Calculated properties

1. GaSb (F-43m) at 6.25% Se occupancy of the Sb site (1.1×10²¹ Se atoms per cm³), ordered neutral dopants, lattice constants fixed at pristine r2SCAN+rVV10 values: DFT (r2SCAN) (remark: not checked against measurements; rough, as the carriers share unlike valleys) calculated ΔEg from dopant-induced strain only 0.002 eV
2. GaSb (F-43m) at 6.25% Te occupancy of the Sb site (1.1×10²¹ Te atoms per cm³), ordered neutral dopants, lattice constants fixed at pristine r2SCAN+rVV10 values: DFT (r2SCAN) (remark: not checked against measurements; rough, as the carriers share unlike valleys) calculated ΔEg from dopant-induced strain only -0.093 eV